First-principles data

Within r2SCAN+SOC, CaRu₂GeAs (I4mm, tetragonal) ((100)-plane biaxial strain: +0.5%) is found to have a cell volume per atom of 18 Å^3/atom. Within DFT (PBEsol), Mg₂NiN₂ (magnesium nickel nitride) (C2/m, monoclinic) is found to have a cell volume per atom of 12 Å^3/atom.